aminated m-HfO2(001) slab carrying bridge-bonded NH2 (3.8 nm⁻²) and bridge-bonded OH (3.8 nm⁻²), reaction N-H* + MoO2Cl2 → N-MoO2Cl* + HCl, 1.06 nm² cell by r2SCAN+rVV10 (remark: the slab has a lower form) → length of the new Mo-N bond in the product 2.06 Å
NH2-functionalized α-cristobalite SiO2(101) (4.9 groups nm⁻²), reaction N-H* + MoOCl4 → N-MoOCl3* + HCl, 1.63 nm² cell by r2SCAN+rVV10 (remark: the slab has a lower form; the surface is metastable, as it has a lower form) → length of the new Mo-N bond in the product 1.91 Å